## AlAs (aluminum arsenide), migration of the silicon interstitial, +2 charge state
RPA+ on r²SCAN's orbitals results
remark: At the highest saddle the closed shell isn't the lowest electronic state; r2SCAN's gap at that k-point is only 0.27 eV in one structure, and the RPA is unsure at small gaps
migration barrier (in all three dimensions): 1.40 eV

## anatase titanium dioxide, N_O-V_O associate
r²SCAN results
remark: N_O–v_O(+7) may not be converged; a level of N_O–v_O may be missing
binding energy (positive if they attract) (N_O(+5) + v_O(+2) → N_O–v_O(+7)): -0.31 eV

## WMoNiB2 (Imm2), (011) surface, ending in Ni over WB and, on the other side, ending in MoB over WB
r²SCAN results
mean surface energy: 3.56 J/m²
mean tensile surface stress averaged over directions: 4.0 N/m

## La₃AgSiSe₇ (P6₃, #173), point defect Ag_La
r²SCAN with HSE06 band edges results
transition level above valence band (-1/-2): 0.96 eV
transition level below conduction band (-1/-2): 1.40 eV

## Mg₂CdS₃ (Fdd2, #43), point defect Li_Mg, 8a site at (0, 0, 0.5)
r²SCAN with HSE06 band edges results
emission width at 300 K (electron capture at charge 0): 0.50 eV

## HfGe₂F₈ (C2/m, #12), (100) facet, Ge termination above 3 F
r²SCAN+rVV10 results
outer atoms move out from slab middle (Ge): -0.05 Å

## Sr₂Sn (Pnma, #62), (101) facet, Sn termination above Sr
r²SCAN results
empty surface states below conduction bottom: 0.14 eV
tensile surface stress averaged over directions: 0.0 N/m

## CuAu-type InGaAs₂, Te_As-Zn_Ga associate, ordered mixed crystal
HSE results
binding energy (positive if they attract) (Te_As(+1) + Zn_Ga(-1) → Te_As–Zn_Ga(0)): 0.44 eV

## AgInSbS4 (Imma), (103) surface, ending in 3 S over S
r²SCAN results
work function: 5.95 eV

## CsGaSe3 (P21/c), P on Se's site, site 4e at 0.05 0.68 0.86
r²SCAN+rVV10 with HSE06 band edges results
transition level above valence band (+1/0): 0.74 eV
transition level below conduction band (+1/0): 1.99 eV
transition level above valence band (0/-1): 0.84 eV
transition level below conduction band (0/-1): 1.89 eV

## KTlO₂ (R3̄m, #166), (213̄4) facet, KTlO₂ termination above KTlO₂, from the bulk band edges
r²SCAN results
electron affinity: 3.38 eV

## Ca₂PdAuAs₂ (P6̄m2, #187), (0001) facet, half a plane of Ca termination above PdAs and, on the other side, half a plane of Ca termination above AuAs
r²SCAN results
mean surface energy: 1.02 J/m²
mean tensile surface stress averaged over directions: -0.7 N/m

## SrSbS₂F (P1̄, #2), point defect V_S, crystallographic site 2i, (x, y, z) = (0.22, 0.96, 0.19)
DD-RSH-CAM results
remark: further charges may be stable
transition level above valence band (+2/+1): 1.69 eV
transition level below conduction band (+2/+1): 0.76 eV
transition level above valence band (+1/0): 1.71 eV
transition level below conduction band (+1/0): 0.74 eV

## aragonite-type praseodymium borate, point defect Be_B
r²SCAN with HSE06 band edges results
zero phonon line (electron capture at charge 0): 5.01 eV
relaxation energy (electron capture at charge 0): 1.49 eV
mean phonon energy (electron capture at charge 0): 64 meV
lower bound on the Huang Rhys factor (electron capture at charge 0): 23.2
classical barrier to nonradiative capture (electron capture at charge 0): 2.08 eV
emission peak if radiative (electron capture at charge 0): 3.52 eV

## La₂Ti₂SiO₉ (C2/m, #12), point defect V_La, most favourable growth environment for this defect, position 4i, (x, y, z) = (0.11, 0, 0.69)
r²SCAN with HSE06 band edges results
formation energy with Fermi level at valence band top (charge +2): 2.01 eV
formation energy with Fermi level at valence band top (charge +1): 3.64 eV
formation energy with Fermi level at valence band top (charge 0): 5.15 eV
formation energy with Fermi level at valence band top (charge -1): 6.55 eV
formation energy with Fermi level at valence band top (charge -2): 8.10 eV
formation energy with Fermi level at valence band top (charge -3): 9.77 eV

## 2H-molybdenum disulfide (P6₃/mmc, #194), point defect Br_S
r²SCAN+rVV10 with HSE06 band edges results
unpaired electrons (charge +1): 0.00
unpaired electrons (charge 0): 1
unpaired electrons (charge -1): 2

## Sc₄In₂O₉ (P3̄c1, #165), point defect N_O, Wyck. 6f, x/a = 0.31, y/b = 0, z/c = 0.25
r²SCAN with HSE06 band edges results
remark: further charges may be stable
emission width at 300 K (electron capture at charge 0): 0.62 eV

## brannerite-type cadmium metavanadate, point defect Si_V
HSE results
transition level above valence band (+2/+1): 0.66 eV
transition level below conduction band (+2/+1): 3.03 eV
transition level above valence band (+1/-1): 1.58 eV
transition level below conduction band (+1/-1): 2.10 eV

## CdSe₆Br₂ (C2/m, #12)
r²SCAN+rVV10 results
volume: 27.6 Å³/atom

## YbRh₂Si₂ (ytterbium rhodium silicide) (I4/mmm, #139), (001) facet, Yb termination above Si
r²SCAN results
work function: 2.83 eV

## HgCd₂Se₂S (Cmc2₁, #36), point defect Ni_Cd
r²SCAN+rVV10 with HSE06 band edges results
unpaired electrons (charge +1): 3
unpaired electrons (charge 0): 2

## SrS₂ (strontium disulfide) (I4/mcm, #140), (101) facet, half a plane of Sr termination above S
r²SCAN results
outer atoms move out from slab middle (Sr): -0.29 Å

## D019 WCo3 (P63/mmc), dilute Mn solute
r²SCAN results
remark: it replaces Co
heat of solution at saturation: 0.75 eV
change of volume: 3.1 Å³ per solute atom
solute moment: 2.9 μB

## Ca₃Au (Pnma, #62), (001) facet, 2 Ca termination above Ca
r²SCAN results
work function: 2.68 eV

## Zn₂Ge₂As₃P (C2, #5), point defect Al_Ge, at the allowed chemical potentials that minimize its formation energy
r²SCAN with HSE06 band edges results
formation energy with Fermi level at valence band top (charge 0): 0.57 eV
formation energy with Fermi level at valence band top (charge -1): 0.59 eV

## RbEr2Cu3S5 (Cmcm), (001) surface, ending in S over Er, from the bulk band edges
HSE results
remark: 4f levels left out
ionization potential: 4.89 eV

## Ta₃N₅ (tantalum(V) nitride) (Cmcm, #63), point defect In_Ta, 8f site at (0, 0.13, 0.56), in equilibrium with the host's decomposition products
r²SCAN with HSE06 band edges results
formation energy with Fermi level in mid gap: 4.31 eV

## BaLaAgSe₂S (Cmcm, #63), point defect Hᵢ, at the allowed chemical potentials that minimize its formation energy
r²SCAN+rVV10 with HSE06 band edges results
formation energy with Fermi level at valence band top (charge +1): 0.54 eV
formation energy with Fermi level at valence band top (charge 0): 2.25 eV
formation energy with Fermi level at valence band top (charge -1): 3.51 eV

## K₂TeO₃ (potassium tellurite) (P3̄, #147), point defect Oᵢ, at the allowed chemical potentials that minimize its formation energy
r²SCAN with HSE06 band edges results
remark: further charges may be stable
formation energy with Fermi level at valence band top (charge 0): 0.69 eV
formation energy with Fermi level at valence band top (charge -1): 3.33 eV
formation energy with Fermi level at valence band top (charge -2): 7.00 eV

## BiMnCl₆ (C2, #5)
HSE results
calculated layer band gap: 1.80 eV

## InP (indium phosphide), Mg_In-S_P associate
HSE results
binding energy (positive if they attract) (Mg_In(-1) + S_P(+1) → Mg_In–S_P(0)): 0.61 eV

## trigonal V₆C₅, dilute Zn dopant
r²SCAN results
remark: it replaces V
heat of solution at saturation: 2.45 eV
change of volume: 1.8 Å³ per solute atom